When Pd2NiV4 in Cmmm is calculated with DFT (PBEsol), the formation energy from the elements is -0.1 eV per atom.
We ran MACE-MPA-0 (machine-learned potential) on SnCuO3 in Pmma (remark: doubtful: it includes the strain energy of another functional's geometry) and found that its formation energy from the elements is -1.1 eV per atom.
When Re2TiS3Se3 in Cm is calculated with PET-OMAD-S (machine-learned potential) (remark: doubtful: it includes the strain energy of another functional's geometry), the formation energy from the elements is -0.7 eV per atom.
When CaLaNiCu in Amm2 is calculated with HSE06 hybrid DFT (remark: doubtful: it includes the strain energy of another functional's geometry), the formation energy from the elements is -0.2 eV per atom.
When Mo4Co2NbTa2 in C2/m is calculated with MACE-MPA-0 (machine-learned potential), the formation energy from the elements is 0.0 eV per atom.
We ran r2SCAN meta-GGA on Y2GeCl2 in R-3m (remark: doubtful: it includes the strain energy of another functional's geometry) and found that its formation energy from the elements is -1.9 eV per atom.
We ran DFT-LDA on In2Au4Sb in R-3m (remark: doubtful: it includes the strain energy of another functional's geometry) and found that its formation energy from the elements is 0.1 eV per atom.
When ordered Sn0.75Ge0.25P in C2/m is calculated with rev-vdW-DF2, the formation energy from the elements is 0.1 eV per atom.
We ran DFT (PBEsol) on V4Mn7TiZr4 in I4mm and found that its formation energy from the elements is -0.1 eV per atom.
When Rb2CaBr4 in C2/m is calculated with PET-MAD-S 1.6 (machine-learned potential), the formation energy from the elements is -2.3 eV per atom.
We ran r2SCAN meta-GGA on Al4Ni4CoTi in Cm and found that its formation energy from the elements is -0.6 eV per atom.
When Ga2Ir2LaSr in P-3m1 is calculated with vdW-DF-cx (remark: doubtful: it includes the strain energy of another functional's geometry), the formation energy from the elements is -0.6 eV per atom.